DFT results

PBE gives CdZnGe2O6 in R3 a mean electron effective mass of 0.18 electron masses.

LDA gives ZrSSe in P3m1 (remark: doubtful: the gap is so narrow that the bands may be inverted) a mean electron effective mass of 0.45 electron masses.

PBEsol predicts that Zr3HfO8 in Pmm2 has a mean electron effective mass of 0.79 electron masses.

PBE+D3(BJ) gives CdI2-type MgI2 in P-3m1 (+2% biaxial strain in the (0001) plane, other dimensions held) a mean electron effective mass of 0.50 electron masses.